DFT (r2SCAN) gives the (0001) surface of Li6Nb7O14 [#176] (remark: on (0001), with the saddle 0.81 eV below the gas) a barrier to splitting gaseous H2O in r2SCAN of 0.00 eV. DFT (r2SCAN) predicts that the (001) surface of Ta5Nb4Mo3B4C8 [Amm2] (remark: on the first side of (001), O next to Nb, H to C and Nb) has a barrier to splitting gaseous H2O in r2SCAN of 0.03 eV, a barrier to splitting adsorbed H2O in r2SCAN of 0.64 eV and a transition-state energy for splitting H2O in r2SCAN of 0.03 eV. DFT (r2SCAN) gives the (0001) surface of Ta4Ag3Al4C2 [#164] (remark: on (0001), next to Ag) a barrier to splitting gaseous H2O in r2SCAN of 1.22 eV, a barrier to splitting adsorbed H2O in r2SCAN of 1.51 eV, a transition-state energy for splitting H2O in r2SCAN of 1.22 eV and an energy of H2O's fragments side by side in r2SCAN of 0.57 eV. DFT (r2SCAN) predicts that the (001) surface of Hf12Re5Os4Au5 [#12] (remark: on the HfAu side of (001), with the saddle 0.94 eV below the gas) has a barrier to splitting gaseous H2O in r2SCAN of 0.00 eV. DFT (r2SCAN) gives the (111) surface of CaF2-type cobalt disilicide (remark: on (111), O next to Si, H to Co) a barrier to splitting gaseous H2O in r2SCAN of 0.04 eV, a barrier to splitting adsorbed H2O in r2SCAN of 0.35 eV and a transition-state energy for splitting H2O in r2SCAN of 0.04 eV. DFT (r2SCAN) predicts that the (001) surface of W2Re [C2/m] (remark: on (001), next to Re) has a barrier to splitting gaseous H2O in r2SCAN of 0.05 eV, a barrier to splitting adsorbed H2O in r2SCAN of 0.64 eV, a transition-state energy for splitting H2O in r2SCAN of 0.05 eV and an energy of H2O's fragments side by side in r2SCAN of -1.17 eV. DFT (r2SCAN) gives the (011) surface of Pd13Tl3 [#38] (remark: on the Pd3Tl side of (011), next to Pd) a barrier to splitting gaseous H2O in r2SCAN of 0.57 eV, a barrier to splitting adsorbed H2O in r2SCAN of 1.05 eV, a transition-state energy for splitting H2O in r2SCAN of 0.57 eV and an energy of H2O's fragments side by side in r2SCAN of -0.14 eV. DFT (r2SCAN) gives the (001) surface of Pt3Si [#129] (remark: on the second side of (001), with the saddle 0.21 eV below the gas) a barrier to splitting gaseous H2O in r2SCAN of 0.00 eV. DFT (r2SCAN) predicts that the (111) surface of IrAg27Al4 [Pm-3m] (remark: on the IrAg15 side of (111), O next to Ag, H to Ir) has a barrier to splitting gaseous H2O in r2SCAN of 0.37 eV, a barrier to splitting adsorbed H2O in r2SCAN of 0.73 eV, a transition-state energy for splitting H2O in r2SCAN of 0.37 eV and an energy of H2O's fragments side by side in r2SCAN of -0.58 eV. DFT (r2SCAN) gives the (001) surface of B19 WIr [#51] (remark: on (001), next to Ir and W) a barrier to splitting gaseous H2O in r2SCAN of 0.13 eV, a barrier to splitting adsorbed H2O in r2SCAN of 0.56 eV, a transition-state energy for splitting H2O in r2SCAN of 0.13 eV and an energy of H2O's fragments side by side in r2SCAN of -0.74 eV. DFT (r2SCAN) predicts that the (201) surface of ScTi3N4 [#65] (remark: on (201), with the saddle 0.49 eV below the gas) has a barrier to splitting gaseous H2O in r2SCAN of 0.00 eV. DFT (r2SCAN) predicts that the (100) surface of Ga5GeBiAs3 [#8] (remark: on the GaAs side of (100), O next to Ga, H to As) has a barrier to splitting gaseous H2O in r2SCAN of 0.27 eV, a barrier to splitting adsorbed H2O in r2SCAN of 0.96 eV, a transition-state energy for splitting H2O in r2SCAN of 0.27 eV and an energy of H2O's fragments side by side in r2SCAN of -0.30 eV. DFT (r2SCAN) predicts that the (0001) surface of Zr3Tl2C2 [R-3m] (remark: on (0001), next to Tl) has a barrier to splitting gaseous H2O in r2SCAN of 1.03 eV, a barrier to splitting adsorbed H2O in r2SCAN of 1.24 eV, a transition-state energy for splitting H2O in r2SCAN of 1.03 eV and an energy of H2O's fragments side by side in r2SCAN of 0.45 eV. DFT (r2SCAN) predicts that the (111) surface of Y2Ni7Pt48Zn7 [Fm-3m] (remark: on the YPt12Zn3 side of (111), with the saddle 0.57 eV below the gas) has a barrier to splitting gaseous H2O in r2SCAN of 0.00 eV. DFT (r2SCAN) gives the (111) surface of Fe3Ni20B6 [#225] (remark: on (111), O next to Ni, H to Fe and Ni) a barrier to splitting gaseous H2O in r2SCAN of 0.11 eV, a barrier to splitting adsorbed H2O in r2SCAN of 0.82 eV and a transition-state energy for splitting H2O in r2SCAN of 0.11 eV. DFT (r2SCAN) predicts that the (0001) surface of TaVAuC [#164] (remark: on (0001), next to Au) has a barrier to splitting gaseous H2O in r2SCAN of 1.18 eV, a barrier to splitting adsorbed H2O in r2SCAN of 1.45 eV, a transition-state energy for splitting H2O in r2SCAN of 1.18 eV and an energy of H2O's fragments side by side in r2SCAN of 0.67 eV. DFT (r2SCAN) predicts that the (101) surface of Pt3Al [#127] (remark: on (101), with the saddle 0.26 eV below the gas) has a barrier to splitting gaseous H2O in r2SCAN of 0.00 eV. DFT (r2SCAN) gives the (111) surface of Pd6HgAl [#225] (remark: on the Pd3Al side of (111), nearest to Al and Pd) a barrier to splitting gaseous H2O in r2SCAN of 0.12 eV, a barrier to splitting adsorbed H2O in r2SCAN of 0.49 eV, a transition-state energy for splitting H2O in r2SCAN of 0.12 eV and an energy of H2O's fragments side by side in r2SCAN of -0.88 eV. DFT (r2SCAN) gives the (0001) surface of HfTiPbN [#187] (remark: on the Hf side of (0001), with the saddle 0.69 eV below the gas) a barrier to splitting gaseous H2O in r2SCAN of 0.00 eV. DFT (r2SCAN) predicts that the (0001) surface of Ti12Tl5C8 [#187] (remark: on (0001), next to Tl) has a barrier to splitting gaseous H2O in r2SCAN of 1.37 eV, a barrier to splitting adsorbed H2O in r2SCAN of 1.51 eV, a transition-state energy for splitting H2O in r2SCAN of 1.37 eV and an energy of H2O's fragments side by side in r2SCAN of 0.87 eV. DFT (r2SCAN) predicts that the (0001) surface of Ti2AgC [#164] (remark: on (0001), next to Ag) has a barrier to splitting gaseous H2O in r2SCAN of 1.30 eV, a barrier to splitting adsorbed H2O in r2SCAN of 1.58 eV and a transition-state energy for splitting H2O in r2SCAN of 1.30 eV. DFT (r2SCAN) predicts that the (0001) surface of Hf3GaPb2B3 [#150] (remark: on (0001), O next to Ga, H to Pb) has a barrier to splitting gaseous H2O in r2SCAN of 0.50 eV, a barrier to splitting adsorbed H2O in r2SCAN of 0.97 eV, a transition-state energy for splitting H2O in r2SCAN of 0.5 eV and an energy of H2O's fragments side by side in r2SCAN of 0.05 eV. DFT (r2SCAN) gives the (001) surface of Ba4Sn2RuO10 [#139] (remark: on (001), with the saddle 0.72 eV below the gas) a barrier to splitting gaseous H2O in r2SCAN of 0.00 eV. DFT (r2SCAN) predicts that the (001) surface of Ba3CaSn2RuO10 [P-1] (remark: on (001), with the saddle 1.24 eV below the gas) has a barrier to splitting gaseous H2O in r2SCAN of 0.00 eV. DFT (r2SCAN) gives the (0001) surface of Ta3SnC2 [P63/mmc] (remark: on the Ta side of (0001), with the saddle 0.36 eV below the gas) a barrier to splitting gaseous H2O in r2SCAN of 0.00 eV. DFT (r2SCAN) predicts that the (0001) surface of Ta2HgC [#164] (remark: on (0001), nearest to Hg) has a barrier to splitting gaseous H2O in r2SCAN of 1.36 eV, a barrier to splitting adsorbed H2O in r2SCAN of 1.56 eV and a transition-state energy for splitting H2O in r2SCAN of 1.36 eV. DFT (r2SCAN) gives the (001) surface of GeSb7 [Pm] (remark: on the GeSb3 side of (001), next to Ge) a barrier to splitting gaseous H2O in r2SCAN of 0.38 eV, a barrier to splitting adsorbed H2O in r2SCAN of 0.60 eV, a transition-state energy for splitting H2O in r2SCAN of 0.38 eV and an energy of H2O's fragments side by side in r2SCAN of -0.83 eV. DFT (r2SCAN) gives the (10-10) surface of Zr5Al3C [#193] (remark: on (10−10), with the saddle 0.64 eV below the gas) a barrier to splitting gaseous H2O in r2SCAN of 0.00 eV. DFT (r2SCAN) gives the (011) surface of Ir4GaGe3 [#6] (remark: on the GaGe side of (011), with the saddle 0.04 eV below the gas) a barrier to splitting gaseous H2O in r2SCAN of 0.00 eV. DFT (r2SCAN) predicts that the (0001) surface of Ta3Al2C2 [#166] (remark: on (0001), with the saddle 0.56 eV below the gas) has a barrier to splitting gaseous H2O in r2SCAN of 0.00 eV. DFT (r2SCAN) gives the (010) surface of LiCo2Ni6Ga9As2 [#10] (remark: on the LiCo2As2 side of (010), O next to Co and Li, H to As) a barrier to splitting gaseous H2O in r2SCAN of 0.02 eV, a barrier to splitting adsorbed H2O in r2SCAN of 0.72 eV, a transition-state energy for splitting H2O in r2SCAN of 0.02 eV and an energy of H2O's fragments side by side in r2SCAN of -0.09 eV. DFT (r2SCAN) predicts that the (201) surface of Ir6ZnAl5 [#65] (remark: on (201), with the saddle 0.05 eV below the gas) has a barrier to splitting gaseous H2O in r2SCAN of 0.00 eV.